{"formula": "adsorbed Mn monomer on compressively strained Cu(110) (1.5%, biaxial)", "xc": "transition-state theory on r2SCAN+rVV10", "remark": "not checked against measurements; only a scale, as the barrier is under 3 kT", "k_hop per path along the easiest direction (T = 400 °C) [s⁻¹]": 1.5e+11}
{"formula": "amorphous HfO2 with 6.7 OH per nm², then modified (added HF: 0.8 per nm²)", "case": "recoil ejection of F from the surface, kick along the outward normal to the F atom, which has 1 F-Hf bond to the surface and lies 0.48 Å below the highest atom, 1.19 nm² cell at 0 K, one trajectory after a recoil of 8.904 eV", "xc": "r2SCAN molecular dynamics", "remark": "the fragment may still share charge with the slab where its flight was stopped; a learned potential made the glass", "normal kinetic energy of the F atom at 48.78 fs [eV]": 3.36, "normal kinetic energy of the F atom at 57.78 fs [eV]": 3.09}
{"formula": "TiSi (titanium monosilicide)", "sg": "No. 62", "case": "substitutional hafnium on the silicon site", "xc": "PBEsol on r2SCAN geometries", "remark": "not checked against measurements", "dissolution energy of Hf with elemental bulk Hf and Si as reference states [eV]": 3.83}
{"formula": "amorphous 1:3:6 indium-gallium-zinc oxide", "case": "Ga atom (with a share of the trapped electrons; neighbours O at 1.89, 1.92 and 1.93 Å; nearest metal Zn at 2.37 Å; 3.08 Å from the defect) at an O vacancy holding one H (charge -1; as H on metal; the missing O was bonded to 2 Ga and 2 Zn; nearest metals Zn at 1.8 Å, Zn at 2.2 Å, Ga at 2.7 Å, Ga at 3.1 Å and Ga at 3.4 Å)", "xc": "r2SCAN", "remark": "such values missed their lab check; a learned potential made the glass; it may ionize in a larger cell; metals trap two of the electrons, and in HSE06 such forms are almost never as stable as charge +1", "⁷¹Ga QCC (C_Q) [MHz]": -21.3, "EFG asymmetry parameter η": 0.38}
{"formula": "CH3CH(CH3)OH* → CH3C(CH3)OH* + H* on acac-precovered Rh(111) (1.9 acac/nm²)", "case": "1.57 nm² cell, acac: acetylacetonate", "xc": "optB88-vdW//rev-vdW-DF2", "remark": "the same calculation in rev-vdW-DF2 missed its lab check on clean surfaces' barriers; the barrier may be too high, as the path starts above the reactants' lowest state; the clean surface's cell may differ in width", "ΔΔE_TS (covered − clean, each vs. gas phase) [eV]": 0.09}
{"formula": "the aqueous cleavage of the Si-H bond of Si(OH)-H on an edge of a ten-atom cage cut from silicon and capped with H, as on a (100) face (a cluster model of silicon) by acid hydrolysis with H3O⁺", "case": "3 further explicit waters, etchant at 1 mol/L, direct path with no adduct", "xc": "PBE0-D3(BJ)/SMD//B3LYP-D4", "remark": "this method missed its lab check; the change with temperature is unreliable; probably too high, as the hydronium must stay beside the bond", "log10 of the pseudo-first-order Eyring rate constant per bond in s⁻¹ at 80 °C and 1 mol/L etchant": -5.2, "log10 of the pseudo-first-order Eyring rate constant per bond in s⁻¹ at 160 °C and 1 mol/L etchant": -3.5}
{"formula": "Ga-Zn-O in the amorphous phase (Ga:Zn at. ratio 2:1)", "case": "O atom (bonded to 2 Ga and 1 Zn; 2.93 Å from the defect) at interstitial H (charge -1; as H on metal; nearest metals Zn at 1.7 Å, Zn at 1.7 Å, Ga at 2.5 Å, Ga at 3.1 Å and Ga at 3.3 Å)", "xc": "r2SCAN", "remark": "not checked against measurements; a learned potential made the glass; usually not the lowest form at this charge; includes a lasting rearrangement of the glass; without the cell's charged background, about 0.2 eV higher per unit of positive charge; with the core hole its sign may differ", "ΔEB(O 1s, initial state) with respect to the pristine-film O average [eV]": -0.18, "initial-state chemical shift of the O 1s XPS binding energy from the same atom's defect-free value [eV]": -0.44}
{"formula": "interstitial H near the HfO2/GaN(0001) interface", "case": "0.1 Å into the GaN from interface 2, the N face, (000-1), of GaN against HfO2, bonded to 1 N at charge +1, bonded to 2 Hf at charge -1", "xc": "r2SCAN", "remark": "one site in one model; the H stays a proton, with its electrons on the stack's own atoms; the same calculation in HSE06 missed its lab check", "effective electron correlation energy, U_eff, of the defect in charge state 0 [eV]": -1.79}
{"formula": "interstitial H at the Σ5 (310)[001] symmetric tilt grain boundary in θ-CuAl2", "case": "1.1 solute atoms per nm²", "xc": "PBEsol + Landauer transport", "remark": "the same calculation in r2SCAN missed its lab check on pure metals' clean boundaries; may include another fault beside the boundary; the solute hardly binds there; the solute's site lies off the boundary plane; may not be converged", "ΔRA relative to the clean boundary [fΩ m²]": 0.037, "RA [fΩ m²]": 0.484, "mean electron reflection probability [%]": 31.7, "Landauer conductance divided by cross-sectional area [×10¹⁵ S/m²]": 0.6539}
{"formula": "AlCTa2", "sg": "No. 194", "case": "magnesium interstitial", "xc": "PBEsol on r2SCAN geometries", "remark": "not checked against measurements; it pushes an atom of Al off its site", "E_sol(Mg) vs. bulk Mg [eV]": 2.97}
{"formula": "amorphous In-Ga-Zn oxide (In:Ga:Zn = 1:2:1)", "case": "In atom (bonded to 5 O; 2.76 Å from the defect) at interstitial H (charge -1; as a hydroxyl; nearest metals Zn at 2.3 Å, Ga at 2.6 Å, In at 2.7 Å, In at 2.7 Å and In at 2.8 Å)", "xc": "HSE06 on r2SCAN geometries", "remark": "such values missed their lab check, which had only other elements; a learned potential made the glass; metals trap two of the electrons, and in HSE06 such forms are almost never as stable as charge +1; includes a lasting rearrangement of the glass; the sign means little, as η is near 1", "quadrupole coupling constant C_Q of ¹¹⁵In [MHz]": -271}
{"formula": "hydroxylated monoclinic ZrO2(001) surface (7.5 bridging OH/nm²)", "case": "O atom (in C6H17HfN2O; bonded to H and Hf, and to Zr of the surface) of the adsorbed product of the step O-Hf(NEtMe)3* + H2O → O-Hf(NEtMe)2(OH)* + HNEtMe (earlier: Hf(NEtMe)4 binds at O-H and loses NEtMe as HNEtMe), coverage 0.93 per nm²", "xc": "r2SCAN ΔSCF on r2SCAN+rVV10 geometries", "remark": "its lab check passed, but had no case like this; the product may have lower forms", "O 1s BE (vs. E_vac of the adsorbate-free surface, one-point calibration to experiment) [eV]": 536.72, "O 1s relative binding energy (substrate line set to zero) [eV]": 1.69, "initial-state term of ΔEB(O 1s) relative to the substrate line [eV]": 0.49, "relaxation contribution to the O 1s chemical shift with respect to the substrate peak [eV]": 1.20}
{"formula": "hexagonal lanthanum(III) oxide", "case": "yttrium–oxygen defect pair (Y_La–O_i), charge -1, spin 1/2, about Cs symmetry, nucleus: Y with 7 O at 2.17 to 3.03 Å, part of the defect, 2.17 Å from the atom with the most spin", "xc": "DD-PBE0 on HSE06 geometries", "remark": "this charge is never the stable one", "local spin population from Voronoi analysis [electrons]": 0.000}
{"formula": "interstitial oxygen near the interface between amorphous Al2O3 and bixbyite In2O3(001)", "case": "2.7 Å into the amorphous Al2O3 from interface 2, bonded to 1 Al + 1 In + 1 O at charge +2, bonded to 3 Al at charge -2", "xc": "HSE06", "remark": "one site in one model; the defect moves or rebonds away from this site; its depth differs with its charge; this method missed its lab check", "effective electron correlation energy, U_eff, of the defect in charge state 0 [eV]": 1.86}
{"formula": "the gas-phase abstraction SiH(CH3)3 + NH2 → Si(CH3)3 + NH3", "xc": "transition-state theory with Eckart tunneling on CCSD(T)//ωB97X-D3(BJ)", "remark": "this method's rates of abstraction were about tenfold off measurements", "decadic logarithm of the reaction rate constant in cm³ per molecule per second at 100 °C in the high-pressure limit": -15.0, "decadic logarithm of the reaction rate constant in cm³ per molecule per second at 200 °C in the high-pressure limit": -14.4, "decadic logarithm of the reaction rate constant in cm³ per molecule per second at 300 °C in the high-pressure limit": -13.9, "decadic logarithm of the reaction rate constant in cm³ per molecule per second at 400 °C in the high-pressure limit": -13.6}
{"formula": "low-density amorphous InGaZnO4 (5.53 g/cm³)", "case": "Ga atom (bonded to 4 O; 3.22 Å from the defect) at an O vacancy with one H 2.7 Å away (charge -1; as H on metal; the missing O was bonded to 2 In and 1 Zn; the metals nearest to the vacant site are Zn at 1.7 Å, In at 1.7 Å, In at 2.3 Å, Zn at 3.2 Å and In at 3.3 Å)", "xc": "r2SCAN", "remark": "not checked against measurements; a learned potential made the glass; metals trap two of the electrons, and in HSE06 such forms are almost never as stable as charge +1; without the cell's charged background, about 0.2 eV higher per unit of positive charge; with the core hole its sign may differ", "ΔEB(Ga 1s, initial state) with respect to the pristine-film Ga average [eV]": -0.25, "initial-state chemical shift of the Ga 1s XPS binding energy from the same atom's defect-free value [eV]": -0.01}
{"formula": "amorphous 5:1:6 indium-gallium-zinc oxide", "case": "O atom (bonded to 1 In, 1 Ga and 1 Zn; 3.73 Å from the defect) at an O vacancy (charge +2; the missing O was bonded to 2 In and 2 Zn; nearest metals Zn at 2.2 Å, In at 2.2 Å, Zn at 2.6 Å, In at 2.6 Å and Ga at 3.3 Å)", "xc": "r2SCAN", "remark": "such values missed their lab check; a learned potential made the glass", "¹⁷O quadrupole coupling constant (C_Q) [MHz]": 3.12, "EFG asymmetry parameter η": 0.78}
{"formula": "CoCp2 adsorbed on bare GaAs(110)", "case": "coverage 0.74 per nm², intact", "xc": "ωB97M-V//r2SCAN+rVV10", "remark": "the same calculation in r2SCAN+rVV10 missed its lab check", "adsorption energy (negative if bound) [eV]": -0.89}
{"formula": "α-cristobalite SiO2(101) with 4.9 single silanols per nm²", "case": "reaction O-H* + Co(acac)2 → O-Co(acac)* + Hacac (first ligand exchange), 1.63 nm² cell", "xc": "ωB97M-V//r2SCAN+rVV10", "remark": "not checked against measurements; a structure isn't fully relaxed", "pre-reaction adsorption energy, negative when bound [eV]": -1.47, "reaction energy after desorption of the gaseous product, relative to the separated reactants [eV]": 0.17, "reaction energy at the most stable site found, from separated reactants to separated products [eV]": -0.12, "reaction energy ΔE, separated reactants → adsorbed products (before desorption) [eV]": -1.01}
{"formula": "β-gallia", "sg": "No. 12", "case": "beryllium–fluorine defect pair (Be_Ga–F_O), charge 0, on the Ga site with 4 O at 1.84 to 1.87 Å and the O site with 3 Ga at 1.84 to 1.94 Å, atom: F with 2 Ga at 2.02 Å, 1 Be at 2.31 Å and 1 O at 2.59 Å, part of the defect", "xc": "HSE06 ΔSCF on r2SCAN geometries", "remark": "such values missed their lab check, which had only other elements", "F 1s BE shift referenced to the fluorine-on-oxygen defect with charge +1 [eV]": -1.38}
{"formula": "SiHCl2 adsorbed on Si-terminated IrSi(011) (b < a < c) precovered with 7.6 Si nm⁻²", "case": "1.57 nm² cell", "xc": "rev-vdW-DF2", "remark": "a pose with a barely broken bond is lower; an adsorbed state may be short-lived", "minimum Si(ads)-Si(surf) bond distance [angstrom]": 2.35, "d_Cl–Si of the adsorbed species [angstrom]": 2.08, "d_Si–H of the adsorbed species [angstrom]": 1.49}
{"formula": "Co(CO)4(ads) on (Co,Si)-terminated CoSi(100) with H preadsorbed at 12.8 nm⁻²", "case": "1.17 nm² cell", "xc": "rev-vdW-DF2", "remark": "the layer rearranges into a higher form than its reference, and a lower one may exist; it may split as it lands", "longest C-O bond length in the adsorbate [angstrom]": 1.28}
{"formula": "Si(110), with one H on each top Si atom, then modified (added HF: 0.8 per nm²)", "case": "recoil ejection of F from the surface, kick along the outward normal to the F atom, which has 1 F-Si bond to the surface and is outermost, 1.25 nm² cell at 0 K, one trajectory after a recoil of 7.243 eV", "xc": "r2SCAN molecular dynamics", "instantaneous restoring force experienced by F at time 6.53 fs [eV/Å]": 3.84, "instantaneous restoring force experienced by F at time 14.21 fs [eV/Å]": 3.16, "instantaneous restoring force experienced by F at time 23.13 fs [eV/Å]": 2.23, "instantaneous restoring force experienced by F at time 33.63 fs [eV/Å]": 1.21, "instantaneous restoring force experienced by F at time 45.63 fs [eV/Å]": 0.75, "instantaneous restoring force experienced by F at time 60.63 fs [eV/Å]": 0.42}
{"formula": "MoC (molybdenum monocarbide)", "sg": "No. 187", "case": "zirconium diffusing by the vacancy mechanism, on Mo's site, paired with a vacancy of Mo", "xc": "r2SCAN", "remark": "not checked against measurements", "vacancy–solute binding energy, positive for attraction [eV]": 0.53}
{"formula": "solid Cr(C4H7)(C5H5)(CO)2 (C4H7 has SMILES C=C([CH2-])C)", "case": "molecular crystal, space group P21/c, 4 formula units per primitive cell", "xc": "r2SCAN-D4//rev-vdW-DF2", "remark": "the same calculation in rev-vdW-DF2 missed its lab check on differences between like compounds", "energy of sublimation in the static-lattice approximation [kJ/mol]": 94.1, "Δ_subH at 298 K [kJ/mol]": 87.9, "DFT-D4 dispersion term in the electronic sublimation energy [kJ/mol]": 51.2}
{"formula": "Mo2N (dimolybdenum nitride)", "sg": "No. 141", "case": "free-standing [100] nanowire (d = 0.93 nm), 24 atoms per repeat, as Mo16N8, 300 K, current along the wire", "xc": "RPBE on rescaled r2SCAN geometries", "remark": "not checked against measurements", "ballistic electrical conductance for a chemical potential shift of -0.2 eV [G₀]": 6.31, "ballistic electrical conductance for a chemical potential shift of -0.1 eV [G₀]": 5.01, "ballistic electrical conductance for a chemical potential shift of +0.1 eV [G₀]": 5.92, "ballistic electrical conductance for a chemical potential shift of +0.2 eV [G₀]": 3.69}
{"formula": "aqueous-phase reaction of HF with Si(OH)3-SiH2SiH3 (Si cluster model) that breaks the Si-Si bond", "case": "3 further explicit waters, etchant at 1 mol/L, associative path", "xc": "LC-ωPBE-D3(BJ)/SMD//B3LYP-D4", "remark": "this method missed its lab check", "ΔG‡ at 25 °C (maximum rise in G from the reactants or any prior minimum) [kJ/mol]": 84.9, "log10 of the pseudo-first-order Eyring rate constant per bond in s⁻¹ at 25 °C and 1 mol/L etchant": -2.1}
{"formula": "clean (111) surface of iridium", "case": "band of the C-H stretch of CH3 bonded to N (the lower in wavenumber of 2 such; 2 modes per cell) at the reacting site before the step SiMe3* → SiMe2* + Me* (earlier: SiMe3(NMe2) dissociates at its bond to NMe2), 1.0 nm² cell", "xc": "r2SCAN+rVV10", "remark": "such values missed their lab check in r2SCAN+rVV10", "harmonic band position averaged over modes with intensities as weights [cm^-1]": 2838, "Morse estimate of the anharmonic vibrational wave number [cm^-1]": 2673, "harmonic freq. (deuterated, H → D) [cm^-1]": 2059}
{"formula": "clean anatase TiO2(101) surface", "case": "ordered monolayer of the thiol C6HF5S (R-SH → RS* + H*, R = pentafluorophenyl, H* on a surface anion), 3.45 molecules per nm², 2 per cell", "xc": "BEEF-vdW on rev-vdW-DF2 geometries", "remark": "this kind of calculation missed its lab check; such changes were mostly too negative", "Φ_coated − Φ_uncoated (step in E_vac at zero band bending) [eV]": 0.91}
{"formula": "Si_Al near the a-Al2O3/a-SiO2 interface", "case": "1.0 Å into the amorphous Al2O3 from interface 2, at a site bonded to 4 O", "xc": "HSE06", "remark": "one site in one model; one charge is only metastable; the glass itself may hold the carrier; this method missed its lab check", "(+1/-1) charge transition level above the VBM of amorphous SiO2 [eV]": 5.96, "trap level (+1/-1) below EC of a-SiO2 [eV]": 1.51}
{"formula": "In-Ga-O in the amorphous phase (In:Ga at. ratio 1:5)", "case": "O atom (bonded to 3 Ga at 1.84 to 1.92 Å), defect-free, quenched sample 6", "xc": "LAK on r2SCAN geometries", "remark": "such values missed their lab check; a learned potential made the glass", "¹⁷O quadrupole coupling constant (C_Q) [MHz]": 5.97}
{"formula": "reaction SiF* → F* + Si* on Si-terminated tetragonal WSi2(112) precovered with 16.9 Si per nm²", "case": "1.24 nm² cell", "xc": "r2SCAN+rVV10//rev-vdW-DF2", "remark": "the same calculation in rev-vdW-DF2 missed its lab check on clean surfaces' barriers; the surface itself rearranges; the layer rearranges into a lower form than its reference; the layer has a lower arrangement that the search missed; counts from the reactant's rearranged layer", "energy barrier for the surface reaction from the adsorbed initial state [eV]": 1.72}